| crystal | case | functional | remark | final-state (screening) part of the Al 2p3/2 shift (relative to the substrate's own line) [eV] |
|---|---|---|---|---|
| AlN (0001) face with adsorbed fluorine (F/top-layer Al atomic ratio = 0.75) | surface Al atom (bonded to 3 N, and to C of the adsorbate; 1.8 Å below the adsorbate-free surface's top heavy atom; one of 2 alike) beside intact adsorbed SiMe3Cl, coverage 1.00 per nm² | r2SCAN ΔSCF on r2SCAN+rVV10 geometries | its lab check passed, but had no case like this; the slab has an unscreened polarization field; at best metastable, as a reacted form is lower; a bond of the surface opens | 0.11 |